Computed values

DFT-r2SCAN run on (104) MnMoN2 surface in Pbcm, no. 57 finished: surface energy σ = 2.28 J/m2
DFT-r2SCAN run on ScPtP in Pnma, no. 62 finished: maximum zone-center phonon frequency without the nonanalytic correction = 383 cm^-1, min. optical phonon freq. = 54 cm^-1, phonon ω_rms = 223.4 cm^-1
anisotropic Eliashberg theory in r²SCAN run on Sc3Ge7 in Cmmm, no. 65 finished: anisotropic Migdal–Eliashberg critical temperature T_c (r²SCAN, SOC-corrected where applicable) = 1.5 K
DFT-r2SCAN run on low-temperature Ru2Ge3 finished: elastic shear modulus = 105 GPa, Young modulus = 264 GPa
r²SCAN, static, by perturbation theory run on orthorhombic AgInS2 finished: largest static nonlinear optical coefficient d for parallel polarisations = 13.23 pm/V, static Kurtz–Perry effective NLO coefficient d_KP = 6.00 pm/V
anisotropic Eliashberg theory in r²SCAN run on alpha′-Ag3In in Pm-3m finished: anisotropic Eliashberg T_c (r2SCAN) = 0.0 K
DFT-r2SCAN run on Li2SrAg2 in P4/mmm, no. 123 finished: Fermi velocity (RMS average) = 7.68 10⁵ m/s, plasma energy along the a direction = 4.69 eV, plasma frequency along the b axis = 4.69 eV, intraband plasma frequency for c-axis polarisation = 5.58 eV
DFT-HSE06 run on SrSbSe2F in P4/nmm, no. 129 finished: computed direct gap E_g^dir = 0.14 eV